Calculated properties

compound; symmetry; method; formation energy [eV per atom]; lab value
dysprosium titanate; #227; r2SCAN meta-GGA; -3.7; -
Cu2MgTi2Ta2O12; #48; r2SCAN+U; -2.7; -
MgHg3As16; #4; r2SCAN meta-GGA; 0.0; -
(NO)(SO2)(BF4); #2; rev-vdW-DF2; -1.7; -
LaAlN2; #122; r2SCAN+rVV10; -1.5; -
MgGe4Te5; #79; r2SCAN+rVV10; -0.2; -
Hf3S4; #38; r2SCAN meta-GGA; -1.7; -
MgCdO2; #166; r2SCAN meta-GGA; -2.1; -
RbMnZrF7; #12; r2SCAN+U+rVV10; -3.6; -
K8Al2O7; P21/c; r2SCAN meta-GGA; -2.0; -
lithium metaborate; #33; r2SCAN meta-GGA; -2.6; LiBO2 (P21/c): formation enthalpy -1032.2 kJ/mol (298.15 K)
CdInGeAsSeCl2; #164; r2SCAN meta-GGA; -0.8; -